Q: What does LAK on r2SCAN geometries give for an O atom (of a hydroxyl; neighbours Ga at 2.02 Å (which has 5 O), Ga at 2.04 Å (5 O); H at 0.967 Å; 0.97 Å from the defect) at interstitial H (charge -1; as a hydroxyl; nearest metals Ga at 2.4 Å, Ga at 2.5 Å, Ga at 2.9 Å, Ga at 3.0 Å and Ga at 3.2 Å) in a-GaZnO (Ga:Zn = 5:1) (remark: such values missed their lab check; a learned potential made the glass; metals trap two of the electrons; includes a lasting rearrangement of the glass)?
A: The ¹⁷O quadrupolar coupling constant C_Q is -7.51 MHz and the EFG asymmetry parameter η is 0.12.

Q: What does r2SCAN with semicore states give for an O atom (bonded to 2 Ga and 1 Zn at 1.84 to 1.94 Å) in a-In–Ga–Zn–O with cation ratio In:Ga:Zn = 2:3:1 (quenched structure 3, no defects) (remark: such values missed their lab check; a learned potential made the glass)?
A: The ¹⁷O quadrupolar coupling constant C_Q is 4.41 MHz.

Task: estimate the HSE06 on r2SCAN geometries result for an O atom (neighbours Ga at 1.83 Å (which has 4 O), Zn at 2.00 Å (4 O), In at 2.11 Å (5 O); 2.72 Å from the defect) at an O vacancy (charge 0; the missing O was bonded to 2 In and 2 Zn; nearest metals Zn at 1.8 Å, In at 1.9 Å, Zn at 2.1 Å, In at 2.4 Å and Ga at 3.4 Å) in a-In–Ga–Zn–O with cation ratio In:Ga:Zn = 4:2:3 (remark: such values missed their lab check; a learned potential made the glass).
Answer: ¹⁷O quadrupolar coupling constant C_Q 3.36 MHz and EFG asymmetry parameter η 0.35

Q: What does LAK on r2SCAN geometries give for an O atom (bonded to 1 In and 3 Zn; 3.47 Å from the defect) at an O vacancy (charge +2; the missing O was bonded to 3 In and 1 Zn; nearest metals In at 2.3 Å, In at 2.4 Å, In at 2.7 Å, Zn at 2.8 Å and Zn at 3.2 Å) in a-InZnO (In:Zn = 1:5) (remark: such values missed their lab check; a learned potential made the glass)?
A: The ¹⁷O quadrupolar coupling constant C_Q is -2.53 MHz.

Task: estimate the HSE06 on r2SCAN geometries result for an O atom (bonded to 1 In, 1 Ga and 1 Zn; 3.18 Å from the defect) at an O vacancy (charge 0; the missing O was bonded to 1 In, 2 Ga and 1 Zn; nearest metals In at 1.6 Å, Ga at 2.0 Å, Zn at 2.1 Å, Ga at 2.2 Å and Zn at 3.6 Å) in a-In–Ga–Zn–O with cation ratio In:Ga:Zn = 1:3:2 (remark: such values missed their lab check; a learned potential made the glass).
Answer: ¹⁷O quadrupolar coupling constant C_Q 4.83 MHz

Q: What does r2SCAN give for an O atom (bonded to 3 In and 1 Zn; 3.45 Å from the defect) at interstitial H (charge -1; as a hydroxyl; nearest metals Ga at 2.3 Å, Zn at 2.4 Å, In at 2.7 Å, Zn at 2.8 Å and In at 2.9 Å) in amorphous In-Ga-Zn oxide (In:Ga:Zn = 5:1:3) (remark: such values missed their lab check; a learned potential made the glass; it may ionize in a larger cell; metals trap two of the electrons, and in HSE06 such forms are almost never as stable as charge +1; includes a lasting rearrangement of the glass; the sign means little, as η is near 1)?
A: The ¹⁷O quadrupolar coupling constant C_Q is 2.54 MHz and the EFG asymmetry parameter η is 0.96.

Q: What does HSE06 on r2SCAN geometries give for an O atom (bonded to 2 In and 2 Ga; 3.94 Å from the defect) at interstitial H (charge -1; as H on metal; nearest metals Ga at 1.7 Å, In at 2.3 Å, Ga at 2.9 Å, Ga at 3.2 Å and In at 3.3 Å) in amorphous In-Ga oxide (In:Ga = 3:1) (remark: such values missed their lab check; a learned potential made the glass; usually not the lowest form at this charge)?
A: The ¹⁷O quadrupolar coupling constant C_Q is -2.53 MHz.

Q: What does HSE06 on r2SCAN geometries give for an O atom (bonded to 4 In; 3.85 Å from the defect) at interstitial H (charge +1; as a hydroxyl; nearest metals Ga at 2.4 Å, In at 2.6 Å, Ga at 2.8 Å, Ga at 2.9 Å and In at 3.0 Å) in amorphous In-Ga oxide (In:Ga = 2:1) (remark: such values missed their lab check; a learned potential made the glass; the sign means little, as η is near 1)?
A: The ¹⁷O quadrupolar coupling constant C_Q is -1.68 MHz.

Q: What does HSE06 on r2SCAN geometries give for an O atom (bonded to 2 Ga and 2 Zn; to 1 Ga and 3 Zn without the defect; 3.64 Å from the defect) at an O vacancy (charge 0; the missing O was bonded to 1 Ga and 3 Zn; nearest metals Zn at 1.4 Å, Zn at 1.8 Å, Zn at 1.8 Å, Ga at 3.2 Å and Zn at 3.2 Å) in amorphous Ga-Zn oxide (Ga:Zn = 1:2) (remark: such values missed their lab check; a learned potential made the glass; includes a lasting rearrangement of the glass)?
A: The ¹⁷O quadrupolar coupling constant C_Q is 3.23 MHz.

Task: estimate the LAK on r2SCAN geometries result for an O atom (bonded to 2 In and 2 Zn; to 3 In and 2 Zn without the defect; 3.37 Å from the defect) at an O vacancy with two H 4.3 Å away (charge 0; as two H on metals; the missing O was bonded to 4 In; the metals nearest to the vacant site are In at 2.2 Å, In at 2.7 Å, In at 2.7 Å, In at 2.9 Å and Zn at 3.0 Å) in a-InZnO (In:Zn = 1:2) (remark: such values missed their lab check; a learned potential made the glass; includes a lasting rearrangement of the glass).
Answer: ¹⁷O quadrupolar coupling constant C_Q -1.21 MHz

Q: What does HSE06 on r2SCAN geometries give for an O atom (bonded to 2 In and 1 Ga; 3.02 Å from the defect) at interstitial H (charge -1; as a hydroxyl; nearest metals Zn at 2.4 Å, Zn at 2.4 Å, Ga at 2.8 Å, In at 2.9 Å and Ga at 3.0 Å) in amorphous In-Ga-Zn oxide (In:Ga:Zn = 2:1:1) (remark: such values missed their lab check; a learned potential made the glass; it may ionize in a larger cell; metals trap two of the electrons, and in HSE06 such forms are almost never as stable as charge +1)?
A: The ¹⁷O quadrupolar coupling constant C_Q is 5.74 MHz.

Q: What does LAK on r2SCAN geometries give for an O atom (bonded to 2 In and 1 Ga at 1.83 to 2.15 Å) in a-In–Ga–Zn–O with cation ratio In:Ga:Zn = 1:4:1 (quenched structure 8, no defects) (remark: such values missed their lab check; a learned potential made the glass)?
A: The ¹⁷O quadrupolar coupling constant C_Q is 4.50 MHz.